Relaxed structures from a DFT study of Nb on Mo's site beside F on S's site in free-standing monolayer 2H-MoS2

They can include metastable forms and reference structures, such as a clean host or a free molecule. Learned potentials proposed many of the starting structures, and made any amorphous part.

A slab (FMo35NbS71, charge +2), relaxed in r2SCAN+rVV10:
108
Lattice="19.0338 0 0 -9.5169 16.4837 0 0 0 19" pbc="T T F"
S 0 1.88 7.89
S -1.614 4.585 7.946
S 1.616 4.585 7.945
S -7.912 15.539 7.942
S 7.914 15.54 7.943
S 6.35 1.842 7.986
S 9.518 1.84 7.994
S 12.686 1.842 7.988
S 3.187 1.858 7.95
S 15.849 1.858 7.952
S 4.771 4.59 7.987
S 7.936 4.585 7.998
S 11.101 4.585 7.999
S 14.265 4.59 7.989
S -3.178 7.327 7.984
S 0.001 7.327 7.969
S 3.18 7.327 7.983
S 6.349 7.328 7.998
S 9.518 7.328 8.004
S 12.687 7.327 7.999
S -4.755 10.067 7.995
S -1.584 10.069 7.985
S 1.586 10.069 7.985
S 4.757 10.067 7.994
S 7.933 10.068 8.002
S 11.103 10.068 8.002
S -6.333 12.805 7.99
S -3.166 12.815 7.986
S 0.001 12.818 7.986
S 3.168 12.815 7.987
S 6.335 12.805 7.991
S 9.518 12.814 7.997
S -4.741 15.568 7.974
S -1.578 15.569 7.985
S 1.581 15.569 7.986
S 4.743 15.569 7.976
Nb 0.002 0.031 9.474
Mo 3.172 0.015 9.502
Mo 6.352 0.004 9.533
Mo 9.518 0.005 9.542
Mo 12.684 0.004 9.535
Mo 15.864 0.015 9.504
Mo -1.584 2.76 9.466
Mo 1.586 2.76 9.464
Mo 4.753 2.757 9.534
Mo 7.929 2.751 9.547
Mo 11.107 2.751 9.548
Mo 14.283 2.756 9.536
Mo -3.17 5.494 9.537
Mo 0.001 5.474 9.499
Mo 3.172 5.494 9.535
Mo -4.754 8.24 9.549
Mo -1.586 8.232 9.534
Mo 1.588 8.232 9.534
Mo 4.756 8.24 9.548
Mo -6.341 10.981 9.549
Mo -3.165 10.984 9.543
Mo 0.001 10.986 9.539
Mo 3.167 10.984 9.543
Mo 6.343 10.981 9.549
Mo -7.913 13.73 9.535
Mo -4.752 13.741 9.534
Mo -1.585 13.735 9.539
Mo 1.587 13.734 9.539
Mo 4.755 13.741 9.535
Mo 7.915 13.73 9.535
Mo 6.35 5.497 9.551
Mo 9.518 5.499 9.556
Mo 12.686 5.497 9.552
Mo 7.928 8.241 9.556
Mo 11.108 8.241 9.557
Mo 9.518 10.995 9.552
F 0.001 1.859 10.692
S 3.128 1.843 11.051
S 6.335 1.833 11.09
S 9.518 1.833 11.099
S 12.7 1.833 11.092
S 15.909 1.844 11.053
S -1.566 4.544 11.056
S 1.569 4.543 11.055
S 4.753 4.58 11.094
S 7.93 4.578 11.107
S 11.105 4.578 11.108
S 14.283 4.58 11.096
S -3.163 7.319 11.096
S 0.001 7.295 11.075
S 3.165 7.319 11.095
S 6.34 7.326 11.107
S 9.518 7.328 11.11
S 12.695 7.326 11.108
S -4.748 10.071 11.1
S -1.58 10.062 11.092
S 1.582 10.062 11.092
S 4.75 10.07 11.1
S 7.93 10.076 11.105
S 11.106 10.076 11.105
S -6.333 12.823 11.089
S -3.169 12.822 11.091
S 0.001 12.818 11.092
S 3.171 12.822 11.092
S 6.336 12.822 11.09
S 9.518 12.835 11.086
S -7.92 15.593 11.069
S -4.766 15.585 11.071
S -1.586 15.569 11.091
S 1.588 15.569 11.092
S 4.768 15.584 11.073
S 7.924 15.593 11.07

A slab (FMo35NbS71, charge +2, net moment 2 μB), relaxed in r2SCAN+rVV10:
108
Lattice="19.0338 0 0 -9.5169 16.4837 0 0 0 19" pbc="T T F"
S -0.001 1.88 7.888
S 15.847 1.855 7.949
S -1.615 4.584 7.943
S 1.615 4.582 7.944
S -7.915 15.535 7.945
S 7.915 15.537 7.944
S 6.348 1.839 7.986
S 9.515 1.839 7.992
S 12.686 1.841 7.984
S 3.187 1.857 7.95
S 4.768 4.588 7.986
S 7.934 4.585 7.997
S 11.099 4.583 7.996
S 14.263 4.589 7.985
S -3.18 7.325 7.982
S -0.001 7.326 7.968
S 3.18 7.326 7.983
S 6.348 7.325 7.996
S 9.515 7.328 8.002
S 12.686 7.327 7.995
S -4.759 10.068 7.991
S -1.586 10.07 7.982
S 1.586 10.068 7.982
S 4.756 10.068 7.992
S 7.933 10.068 7.998
S 11.101 10.067 7.997
S -6.331 12.804 7.982
S -3.169 12.815 7.984
S -0.002 12.819 7.984
S 3.169 12.816 7.983
S 6.331 12.802 7.982
S 9.515 12.817 7.996
S -4.745 15.569 7.971
S -1.58 15.57 7.982
S 1.58 15.568 7.982
S 4.743 15.569 7.971
Nb -0.001 0.04 9.481
Mo 3.171 0.017 9.505
Mo 6.347 0.002 9.534
Mo 9.519 -0.001 9.542
Mo 12.685 0.006 9.533
Mo 15.861 0.014 9.504
Mo 11.101 2.75 9.547
Mo -1.586 2.76 9.466
Mo 1.585 2.757 9.468
Mo 4.755 2.754 9.537
Mo 7.93 2.754 9.548
Mo 14.282 2.753 9.536
Mo 0.001 5.469 9.5
Mo 3.171 5.494 9.537
Mo 15.86 5.492 9.536
Mo -4.756 8.236 9.548
Mo -1.586 8.236 9.533
Mo 1.583 8.232 9.534
Mo 4.759 8.236 9.548
Mo -6.344 10.985 9.548
Mo -3.171 10.984 9.542
Mo 0.002 10.981 9.538
Mo 3.168 10.987 9.542
Mo 6.342 10.982 9.548
Mo -7.904 13.721 9.537
Mo -4.755 13.739 9.535
Mo -1.585 13.739 9.538
Mo 1.582 13.735 9.538
Mo 4.758 13.739 9.534
Mo 7.903 13.722 9.537
Mo 6.343 5.496 9.552
Mo 9.518 5.494 9.556
Mo 12.687 5.5 9.551
Mo 7.928 8.243 9.556
Mo 11.103 8.24 9.556
Mo 9.518 10.993 9.552
F -0.002 1.862 10.701
S 3.128 1.843 11.057
S 6.335 1.83 11.094
S 9.516 1.832 11.101
S 12.699 1.833 11.093
S 15.905 1.841 11.056
S -1.568 4.542 11.059
S 1.568 4.541 11.06
S 4.751 4.579 11.1
S 7.93 4.578 11.109
S 11.104 4.576 11.108
S 14.28 4.579 11.098
S -3.165 7.317 11.096
S -0.002 7.295 11.075
S 3.165 7.319 11.096
S 6.34 7.324 11.111
S 9.515 7.328 11.112
S 12.694 7.326 11.11
S -4.753 10.071 11.101
S -1.581 10.063 11.093
S 1.581 10.062 11.094
S 4.75 10.071 11.101
S 7.93 10.076 11.108
S 11.105 10.074 11.108
S -6.33 12.82 11.098
S -3.171 12.82 11.093
S -0.001 12.818 11.092
S 3.172 12.823 11.092
S 6.33 12.818 11.098
S 9.515 12.835 11.09
S -7.922 15.586 11.073
S -4.768 15.583 11.077
S -1.586 15.569 11.094
S 1.587 15.567 11.093
S 4.765 15.584 11.076
S 7.922 15.588 11.074

A slab (FMo35NbS71, charge +1, net moment 1 μB), relaxed in r2SCAN+rVV10:
108
Lattice="19.0338 0 0 -9.5169 16.4837 0 0 0 19" pbc="T T F"
S 0 1.878 7.89
S 3.186 1.857 7.95
S -1.614 4.584 7.945
S 1.615 4.584 7.944
S -7.913 15.539 7.939
S 7.913 15.539 7.94
S 6.35 1.841 7.984
S 9.518 1.838 7.991
S 12.685 1.841 7.985
S 15.849 1.857 7.951
S 4.769 4.589 7.985
S 7.935 4.585 7.995
S 11.1 4.584 7.995
S 14.265 4.589 7.986
S -3.178 7.326 7.983
S 0 7.326 7.968
S 3.179 7.327 7.982
S 6.348 7.327 7.995
S 9.517 7.328 8.001
S 12.686 7.327 7.996
S -4.756 10.067 7.991
S -1.585 10.069 7.983
S 1.586 10.069 7.983
S 4.756 10.067 7.991
S 7.931 10.068 7.998
S 11.103 10.068 7.998
S -6.334 12.805 7.987
S -3.167 12.815 7.983
S 0 12.818 7.983
S 3.168 12.815 7.984
S 6.334 12.806 7.987
S 9.517 12.813 7.995
S -4.743 15.568 7.971
S -1.58 15.569 7.982
S 1.581 15.569 7.982
S 4.744 15.568 7.972
Nb 0.001 0.03 9.476
Mo 3.172 0.016 9.503
Mo 6.35 0.003 9.533
Mo 9.517 0.003 9.541
Mo 12.684 0.003 9.533
Mo 15.863 0.016 9.504
Mo -1.585 2.759 9.467
Mo 1.586 2.759 9.467
Mo 4.754 2.755 9.535
Mo 7.929 2.751 9.546
Mo 11.106 2.751 9.547
Mo 14.281 2.755 9.536
Mo -3.17 5.494 9.536
Mo 0 5.472 9.501
Mo 3.171 5.494 9.536
Mo -4.755 8.239 9.547
Mo -1.586 8.233 9.533
Mo 1.587 8.233 9.533
Mo 4.756 8.239 9.547
Mo -6.341 10.982 9.547
Mo -3.166 10.984 9.541
Mo 0 10.985 9.538
Mo 3.167 10.984 9.542
Mo 6.341 10.982 9.548
Mo -7.913 13.728 9.535
Mo -4.754 13.739 9.534
Mo -1.585 13.735 9.538
Mo 1.586 13.735 9.538
Mo 4.754 13.739 9.534
Mo 7.914 13.729 9.535
Mo 6.348 5.497 9.55
Mo 9.517 5.498 9.555
Mo 12.687 5.497 9.551
Mo 7.928 8.241 9.555
Mo 11.106 8.241 9.555
Mo 9.517 10.993 9.55
F 0 1.858 10.697
S 3.129 1.842 11.054
S 6.336 1.832 11.092
S 9.517 1.832 11.1
S 12.698 1.832 11.092
S 15.906 1.842 11.055
S -1.568 4.543 11.059
S 1.569 4.543 11.059
S 4.753 4.579 11.096
S 7.93 4.578 11.107
S 11.105 4.578 11.108
S 14.282 4.579 11.097
S -3.164 7.319 11.096
S 0.001 7.296 11.076
S 3.165 7.319 11.096
S 6.34 7.326 11.108
S 9.517 7.327 11.111
S 12.694 7.326 11.108
S -4.75 10.071 11.101
S -1.581 10.063 11.093
S 1.581 10.063 11.093
S 4.75 10.07 11.101
S 7.929 10.076 11.106
S 11.106 10.076 11.106
S -6.334 12.822 11.091
S -3.17 12.822 11.092
S 0 12.818 11.093
S 3.17 12.822 11.092
S 6.335 12.822 11.092
S 9.517 12.833 11.087
S -7.921 15.591 11.073
S -4.766 15.583 11.074
S -1.587 15.568 11.092
S 1.587 15.568 11.093
S 4.767 15.583 11.075
S 7.922 15.591 11.073

A slab (FMo35NbS71), relaxed in r2SCAN+rVV10:
108
Lattice="19.0338 0 0 -9.5169 16.4837 0 0 0 19" pbc="T T F"
S 0 1.867 7.889
S -1.613 4.578 7.945
S 1.613 4.578 7.945
S -7.914 15.539 7.93
S 7.914 15.539 7.931
S 6.348 1.839 7.983
S 9.517 1.836 7.99
S 12.687 1.839 7.985
S 3.183 1.853 7.95
S 15.851 1.853 7.951
S 4.767 4.587 7.985
S 7.934 4.584 7.995
S 11.101 4.584 7.995
S 14.267 4.586 7.986
S -3.178 7.325 7.983
S 0 7.323 7.969
S 3.178 7.326 7.982
S 6.348 7.329 7.995
S 9.517 7.329 7.999
S 12.686 7.328 7.995
S -4.759 10.069 7.99
S -1.587 10.069 7.982
S 1.587 10.07 7.982
S 4.759 10.07 7.989
S 7.931 10.072 7.995
S 11.103 10.072 7.995
S -6.342 12.81 7.982
S -3.171 12.816 7.982
S 0 12.817 7.983
S 3.171 12.817 7.983
S 6.342 12.811 7.983
S 9.517 12.814 7.988
S -4.748 15.566 7.969
S -1.582 15.568 7.981
S 1.583 15.568 7.982
S 4.749 15.567 7.97
Nb 0 0.013 9.479
Mo 3.173 0.016 9.504
Mo 6.346 0.002 9.533
Mo 9.517 0 9.541
Mo 12.689 0.002 9.534
Mo 15.862 0.016 9.506
Mo -1.582 2.754 9.47
Mo 1.582 2.754 9.469
Mo 4.753 2.752 9.535
Mo 7.929 2.75 9.546
Mo 11.105 2.75 9.547
Mo 14.281 2.752 9.536
Mo -3.169 5.492 9.537
Mo 0 5.469 9.502
Mo 3.17 5.492 9.536
Mo 6.345 5.497 9.549
Mo -4.756 8.239 9.547
Mo -1.585 8.233 9.534
Mo 1.586 8.233 9.533
Mo 4.757 8.239 9.547
Mo -6.341 10.988 9.546
Mo -3.17 10.986 9.541
Mo 0 10.984 9.538
Mo 3.17 10.986 9.541
Mo 6.341 10.988 9.547
Mo 9.517 10.99 9.549
Mo -7.926 13.733 9.534
Mo -4.759 13.737 9.533
Mo -1.586 13.735 9.537
Mo 1.586 13.735 9.538
Mo 4.759 13.737 9.534
Mo 7.926 13.733 9.534
Mo 9.517 5.497 9.554
Mo 12.689 5.497 9.55
Mo 7.93 8.244 9.554
Mo 11.104 8.244 9.554
F 0 1.853 10.702
S 3.128 1.837 11.057
S 6.335 1.83 11.092
S 9.517 1.83 11.1
S 12.699 1.831 11.094
S 15.906 1.838 11.059
S -1.568 4.54 11.062
S 1.569 4.54 11.061
S 4.752 4.577 11.097
S 7.929 4.578 11.107
S 11.105 4.578 11.107
S 14.282 4.578 11.098
S -3.164 7.319 11.096
S 0 7.295 11.076
S 3.165 7.319 11.095
S 6.341 7.327 11.107
S 9.517 7.329 11.111
S 12.693 7.328 11.108
S -4.753 10.073 11.102
S -1.583 10.064 11.093
S 1.583 10.064 11.093
S 4.753 10.073 11.102
S 7.929 10.079 11.106
S 11.105 10.079 11.107
S -6.342 12.826 11.095
S -3.174 12.823 11.093
S 0 12.817 11.093
S 3.174 12.822 11.093
S 6.343 12.826 11.095
S 9.517 12.832 11.093
S -7.922 15.59 11.083
S -4.77 15.58 11.077
S -1.589 15.568 11.093
S 1.589 15.567 11.093
S 4.771 15.58 11.078
S 7.923 15.59 11.084

A slab (FMo35NbS71, charge +1, net moment 1 μB), relaxed in HSE06:
108
Lattice="18.902 0 0 -9.451 16.3696 0 0 0 19" pbc="T T F"
S 0 1.878 7.901
S 3.166 1.848 7.96
S 6.307 1.829 7.989
S 9.451 1.827 7.994
S 12.595 1.829 7.989
S 15.736 1.848 7.959
S -1.605 4.553 7.954
S 1.605 4.553 7.954
S 4.737 4.559 7.99
S 7.88 4.554 7.998
S 11.022 4.554 7.998
S 14.165 4.559 7.989
S -3.157 7.277 7.986
S 0 7.275 7.975
S 3.157 7.277 7.986
S 6.305 7.277 7.998
S 9.451 7.277 8.004
S 12.598 7.277 7.998
S -4.723 9.997 7.995
S -1.574 10.001 7.986
S 1.575 10.001 7.986
S 4.723 9.997 7.995
S 7.876 9.998 8
S 11.026 9.998 8
S -6.279 12.712 7.986
S -3.143 12.729 7.987
S 0 12.732 7.986
S 3.143 12.729 7.987
S 6.279 12.712 7.986
S 9.451 12.728 8.008
S -7.858 15.43 7.96
S 7.858 15.43 7.959
S -4.709 15.464 7.977
S -1.569 15.463 7.985
S 1.569 15.463 7.985
S 4.709 15.464 7.977
Mo 3.154 0.02 9.507
Mo 6.308 0.004 9.532
Mo 9.451 0.004 9.538
Mo 12.594 0.004 9.531
Mo 15.748 0.02 9.507
Nb 0 0.057 9.484
Mo -1.583 2.745 9.474
Mo 1.583 2.745 9.474
Mo 4.725 2.738 9.534
Mo 7.876 2.734 9.543
Mo 11.026 2.734 9.543
Mo 14.177 2.738 9.534
Mo 0 5.436 9.503
Mo -3.151 5.459 9.534
Mo 3.151 5.459 9.534
Mo 6.304 5.46 9.547
Mo 12.598 5.46 9.546
Mo -4.724 8.182 9.543
Mo -1.575 8.178 9.531
Mo 1.576 8.178 9.531
Mo 4.724 8.182 9.544
Mo -6.297 10.905 9.544
Mo -3.145 10.91 9.538
Mo 0 10.91 9.534
Mo 3.145 10.91 9.538
Mo 6.297 10.905 9.544
Mo 9.451 10.915 9.548
Mo -7.832 13.619 9.537
Mo -4.719 13.646 9.532
Mo -1.573 13.643 9.535
Mo 1.573 13.644 9.535
Mo 4.719 13.646 9.532
Mo 7.832 13.618 9.536
Mo 9.451 5.459 9.55
Mo 7.873 8.185 9.551
Mo 11.029 8.185 9.551
F -0.002 1.856 10.703
S 3.117 1.834 11.052
S 6.297 1.821 11.084
S 9.451 1.821 11.09
S 12.606 1.821 11.084
S 15.784 1.833 11.052
S -1.563 4.521 11.055
S 1.563 4.522 11.055
S 7.876 4.548 11.097
S 11.026 4.548 11.097
S 4.723 4.551 11.088
S 14.179 4.551 11.088
S 0 7.25 11.067
S -3.144 7.272 11.086
S 3.144 7.272 11.086
S 6.297 7.276 11.098
S 9.451 7.277 11.099
S 12.605 7.275 11.098
S -4.716 10 11.09
S -1.57 9.996 11.083
S 1.57 9.996 11.083
S 4.716 10 11.09
S 7.873 10.004 11.097
S 11.029 10.003 11.097
S -6.276 12.725 11.09
S -3.145 12.734 11.083
S 0 12.731 11.083
S 3.145 12.734 11.083
S 6.276 12.725 11.09
S 9.451 12.744 11.074
S -7.86 15.475 11.062
S -4.728 15.476 11.069
S -1.574 15.463 11.084
S 1.574 15.463 11.084
S 4.728 15.477 11.069
S 7.86 15.474 11.062

A slab (FMo35NbS71), relaxed in HSE06:
108
Lattice="18.902 0 0 -9.451 16.3696 0 0 0 19" pbc="T T F"
S -0.001 1.854 7.901
S -7.858 15.432 7.939
S 7.857 15.432 7.939
S 3.161 1.841 7.96
S 6.305 1.826 7.989
S 9.452 1.824 7.996
S 12.597 1.826 7.992
S 15.741 1.841 7.961
S -1.602 4.545 7.955
S 1.601 4.545 7.954
S 4.735 4.556 7.989
S 7.879 4.553 8
S 11.024 4.553 8.001
S 14.167 4.556 7.992
S -3.157 7.276 7.989
S 0 7.273 7.976
S 3.156 7.276 7.987
S 6.305 7.279 8
S 9.451 7.279 8.005
S 12.598 7.278 8.001
S -4.726 10 7.995
S -1.576 10.001 7.988
S 1.576 10.001 7.988
S 4.726 10.001 7.995
S 7.876 10.002 8.001
S 11.026 10.003 8.001
S -6.298 12.722 7.989
S -3.149 12.728 7.988
S 0 12.73 7.989
S 3.149 12.729 7.989
S 6.297 12.722 7.989
S 9.451 12.726 7.995
S -4.715 15.459 7.976
S -1.571 15.46 7.987
S 1.572 15.461 7.989
S 4.715 15.46 7.979
Nb 0 0.01 9.48
Mo 3.153 0.017 9.505
Mo 6.303 0.002 9.531
Mo 9.451 0.001 9.539
Mo 12.6 0.003 9.533
Mo 15.749 0.018 9.508
Mo -1.575 2.737 9.474
Mo 1.575 2.736 9.472
Mo 4.722 2.734 9.532
Mo 7.875 2.732 9.543
Mo 11.027 2.732 9.545
Mo 14.18 2.735 9.535
Mo 0 5.432 9.503
Mo -3.149 5.455 9.535
Mo 3.149 5.455 9.532
Mo 6.301 5.46 9.545
Mo 12.6 5.46 9.548
Mo -4.724 8.183 9.545
Mo -1.575 8.177 9.531
Mo 1.575 8.177 9.53
Mo 4.724 8.183 9.543
Mo -6.297 10.912 9.544
Mo -3.148 10.91 9.539
Mo 0 10.908 9.535
Mo 3.148 10.91 9.539
Mo 6.297 10.912 9.544
Mo 9.451 10.914 9.547
Mo -7.87 13.636 9.533
Mo -4.725 13.642 9.532
Mo -1.575 13.64 9.535
Mo 1.575 13.641 9.536
Mo 4.726 13.642 9.533
Mo 7.87 13.636 9.533
Mo 9.451 5.46 9.551
Mo 7.875 8.187 9.551
Mo 11.027 8.187 9.552
F -0.001 1.842 10.698
S 3.115 1.825 11.049
S 6.293 1.818 11.082
S 9.45 1.818 11.089
S 12.609 1.819 11.084
S 15.788 1.825 11.052
S -1.56 4.515 11.055
S 1.562 4.515 11.053
S 4.72 4.547 11.085
S 7.873 4.547 11.095
S 11.027 4.547 11.096
S 14.182 4.548 11.088
S 0.001 7.247 11.066
S -3.143 7.27 11.086
S 3.144 7.27 11.084
S 6.297 7.277 11.095
S 9.451 7.279 11.099
S 12.604 7.278 11.097
S -4.72 10.004 11.091
S -1.572 9.995 11.082
S 1.572 9.995 11.082
S 4.72 10.003 11.09
S 7.874 10.009 11.095
S 11.028 10.01 11.096
S -6.298 12.737 11.085
S -3.151 12.734 11.082
S 0 12.729 11.082
S 3.151 12.734 11.083
S 6.298 12.736 11.086
S 9.451 12.743 11.082
S -7.863 15.478 11.077
S -4.735 15.472 11.068
S -1.578 15.46 11.082
S 1.577 15.46 11.083
S 4.736 15.472 11.07
S 7.864 15.477 11.078

A slab (FMo35NbS71, charge +2), relaxed in HSE06:
108
Lattice="18.902 0 0 -9.451 16.3696 0 0 0 19" pbc="T T F"
S -0.001 1.873 7.9
S 3.168 1.847 7.96
S 6.306 1.828 7.988
S 9.452 1.83 7.994
S 12.597 1.827 7.991
S 15.734 1.847 7.963
S -1.602 4.55 7.953
S 1.602 4.551 7.952
S 4.737 4.562 7.989
S 7.882 4.552 7.998
S 11.02 4.552 7.998
S 14.165 4.561 7.991
S -3.159 7.276 7.986
S 0 7.277 7.974
S 3.159 7.277 7.985
S 6.302 7.275 7.998
S 9.451 7.28 8.006
S 12.601 7.274 7.998
S -4.723 10 7.997
S -1.571 9.999 7.985
S 1.572 10 7.985
S 4.723 10.001 7.998
S 7.88 9.997 8.004
S 11.022 9.997 8.004
S -6.28 12.712 7.99
S -3.146 12.727 7.989
S 0 12.734 7.988
S 3.146 12.727 7.99
S 6.28 12.713 7.992
S 9.45 12.735 8.008
S -7.861 15.429 7.961
S 7.86 15.429 7.962
S -4.708 15.467 7.979
S -1.565 15.461 7.985
S 1.566 15.461 7.986
S 4.708 15.467 7.981
Mo 3.147 0.015 9.507
Mo 6.316 0.001 9.531
Mo 9.451 0.009 9.539
Mo 12.586 0.001 9.533
Mo 15.755 0.015 9.51
Nb 0 0.056 9.487
Mo -1.584 2.741 9.474
Mo 1.585 2.741 9.472
Mo 4.725 2.745 9.533
Mo 7.871 2.731 9.543
Mo 11.031 2.731 9.544
Mo 14.177 2.744 9.536
Mo 0 5.44 9.502
Mo -3.146 5.456 9.534
Mo 3.147 5.457 9.532
Mo 6.308 5.458 9.547
Mo 12.594 5.458 9.548
Mo -4.723 8.186 9.544
Mo -1.579 8.176 9.53
Mo 1.579 8.176 9.53
Mo 4.724 8.186 9.544
Mo -3.137 10.906 9.538
Mo 0 10.914 9.535
Mo 3.137 10.906 9.539
Mo 6.306 10.902 9.547
Mo 12.596 10.902 9.546
Mo -7.834 13.62 9.539
Mo -1.578 13.64 9.535
Mo 1.578 13.64 9.536
Mo 7.834 13.62 9.54
Mo -4.719 13.653 9.533
Mo 4.72 13.653 9.535
Mo 9.451 5.464 9.551
Mo 7.866 8.181 9.552
Mo 11.036 8.181 9.552
Mo 9.451 10.93 9.551
F 0.001 1.855 10.703
S 3.119 1.834 11.05
S 6.294 1.82 11.083
S 9.451 1.824 11.091
S 12.608 1.82 11.086
S 15.784 1.834 11.053
S -1.559 4.52 11.054
S 1.56 4.519 11.053
S 7.877 4.546 11.098
S 11.024 4.546 11.099
S 4.722 4.554 11.087
S 14.18 4.554 11.089
S -3.144 7.27 11.087
S 0 7.251 11.066
S 3.144 7.27 11.086
S 6.293 7.272 11.099
S 9.451 7.279 11.1
S 12.609 7.273 11.1
S -4.715 10.002 11.09
S -1.567 9.993 11.084
S 1.566 9.993 11.084
S 4.715 10.002 11.09
S 7.876 10.001 11.098
S 11.026 10.002 11.098
S -6.276 12.726 11.088
S -3.147 12.732 11.083
S 0 12.732 11.083
S 3.147 12.732 11.084
S 6.276 12.725 11.09
S 9.451 12.75 11.08
S -7.862 15.476 11.063
S -4.726 15.48 11.067
S -1.571 15.461 11.085
S 1.57 15.461 11.086
S 4.726 15.48 11.07
S 7.864 15.475 11.065

A slab (FMo35NbS71, charge -1, net moment 1 μB), relaxed in r2SCAN+rVV10:
108
Lattice="19.0338 0 0 -9.5169 16.4837 0 0 0 19" pbc="T T F"
S 3.239 1.813 7.89
S 0.004 1.872 7.928
S 1.598 4.649 7.882
S 6.372 1.825 7.965
S 9.524 1.83 7.988
S 12.686 1.834 7.989
S 15.851 1.846 7.972
S -1.616 4.561 7.972
S 4.775 4.59 7.955
S 7.943 4.583 7.984
S 11.107 4.584 7.999
S 14.271 4.585 8.001
S -3.178 7.32 8.002
S -0.012 7.333 7.973
S 6.353 7.337 7.983
S 9.522 7.332 8.002
S 12.69 7.329 8.009
S 3.179 7.355 7.959
S -4.759 10.069 8.007
S -1.591 10.071 7.994
S 1.582 10.079 7.982
S 4.759 10.081 7.986
S 7.934 10.08 8
S 11.105 10.076 8.009
S -6.345 12.814 8.001
S -3.171 12.812 7.995
S -0.003 12.816 7.989
S 3.168 12.819 7.985
S 6.341 12.817 7.99
S 9.517 12.821 8.005
S -7.931 15.547 7.961
S 7.916 15.549 7.962
S -4.746 15.553 7.976
S -1.579 15.559 7.983
S 1.582 15.564 7.985
S 4.745 15.565 7.978
Mo 1.669 2.796 9.357
Nb -0.013 0.029 9.531
Mo 3.178 0.009 9.509
Mo 15.846 0.009 9.525
Mo 4.77 2.742 9.496
Mo 7.935 2.747 9.536
Mo 11.103 2.747 9.548
Mo 14.271 2.747 9.546
Mo 17.439 2.734 9.511
Mo -0.003 5.479 9.502
Mo 3.171 5.513 9.491
Mo 6.347 5.498 9.527
Mo -1.585 8.238 9.546
Mo 1.587 8.241 9.526
Mo 4.756 8.247 9.534
Mo -0.001 10.986 9.545
Mo 3.168 10.989 9.541
Mo 6.338 10.99 9.549
Mo -4.754 13.734 9.547
Mo -1.585 13.733 9.546
Mo 1.583 13.734 9.542
Mo 4.752 13.735 9.541
Mo 7.919 13.731 9.55
Mo -3.165 16.482 9.53
Mo 0 16.48 9.542
Mo 3.165 16.481 9.539
Mo -3.168 5.485 9.556
Mo 9.517 5.496 9.551
Mo 12.689 5.495 9.56
Mo -4.755 8.238 9.563
Mo 7.93 8.246 9.551
Mo 11.104 8.244 9.563
Mo -6.341 10.989 9.563
Mo -3.169 10.986 9.557
Mo 9.516 10.993 9.561
Mo -7.927 13.737 9.555
F -0.24 1.73 10.828
S 3.12 1.851 11.022
S 1.583 4.522 11.017
S 6.332 1.835 11.079
S 9.513 1.829 11.098
S 12.688 1.826 11.1
S 15.872 1.831 11.082
S -1.553 4.543 11.081
S 4.743 4.574 11.054
S 7.92 4.577 11.094
S 11.099 4.575 11.109
S 14.279 4.572 11.111
S -3.161 7.317 11.111
S 0.009 7.299 11.077
S 3.167 7.314 11.077
S 6.336 7.322 11.093
S 9.511 7.326 11.11
S 12.69 7.325 11.118
S -4.753 10.072 11.117
S -1.579 10.066 11.106
S 1.586 10.063 11.094
S 4.75 10.07 11.098
S 7.923 10.076 11.109
S 11.102 10.078 11.118
S -6.34 12.829 11.111
S -3.17 12.824 11.107
S 0.001 12.817 11.101
S 3.169 12.819 11.098
S 6.334 12.821 11.104
S 9.513 12.833 11.108
S -7.914 15.596 11.106
S -4.763 15.584 11.081
S -1.589 15.569 11.096
S 1.584 15.565 11.098
S 4.755 15.573 11.09
S 7.899 15.573 11.11
